Task: estimate the r²SCAN result for tetragonal MnFe₃S₄ (P4̄2m).
Answer: formation energy -0.59 eV/atom

Q: What does LAK give for orthorhombic Ga₅Al₃AsSb₇ (Pmm2) (remark: doubtful: it includes the strain energy of another functional's geometry)?
A: The formation energy is -0.28 eV/atom.

Task: estimate the GGA-PBEsol result for cubic strontium iron molybdate (Fm3̄m).
Answer: formation energy -2.42 eV/atom

Q: What does WC give for hexagonal Sc₄InSnC₂ (P6̄m2) (remark: doubtful: it includes the strain energy of another functional's geometry)?
A: The formation energy is -0.69 eV/atom.

Q: What does r2SCAN+D3(BJ)-ATM give for tetragonal KV₂S₂O (P4/mmm)?
A: The formation energy is -1.81 eV/atom.

Task: estimate the HSE06 result for SrVAlS4 (P4/nbm).
Answer: formation energy -1.58 eV/atom

Task: estimate the GGA-PBEsol result for orthorhombic Si₁₃C (Imm2).
Answer: formation energy 0.09 eV/atom

Task: estimate the GGA-PBEsol result for monoclinic Cu₂HgZrS₂Te₂ (C2).
Answer: formation energy -0.44 eV/atom

Q: What does GGA-PBEsol give for ScHf2N3 (P-3m1)?
A: The formation energy is -2.00 eV/atom.

Q: What does r²SCAN give for trigonal ZrPt₂S₃Se₃ (P3m1) (remark: doubtful: it includes the strain energy of another functional's geometry)?
A: The formation energy is -0.81 eV/atom.

Task: estimate the PET-OMat-S (machine-learned potential) result for hexagonal CeNiSi (P6₃/mmc).
Answer: formation energy -0.73 eV/atom

Q: What does r2SCAN+SOC give for trigonal ordered Zr₀.₇₅Ti₀.₂₅Sb (P3̄m1) (remark: doubtful: it includes the strain energy of another functional's geometry)?
A: The formation energy is -0.72 eV/atom.